DFT results

rhombohedral Cl6SnZr (R-3, #148) (+0.8% uniaxial strain along [0001]) was studied in DFT-PBEsol, where its lowest optical phonon at the zone centre (negative if imaginary) equals 51.53 cm⁻¹.